Within HSE06 on r²SCAN+rVV10 geometries, a 180° domain wall on the (010) plane of Pca2_1 HfO2 (wall model: tetragonal pattern reversed, polar layers in register (local Pbca symmetry), ε_biaxial = +1% across the polar axis) (remark: not checked against measurements) is found to have a domain wall formation energy per unit area of 3.3 mJ/m².
a 180° domain wall on the (010) plane of Pca2_1 Hf0.806Ti0.194O2 (same tetragonal pattern on both sides, polar layers in registry, one random alloy configuration, 216-site supercell) was studied in LDA on r²SCAN+rVV10 geometries (remark: not checked against measurements), where its domain wall formation energy per unit area equals 284 mJ/m².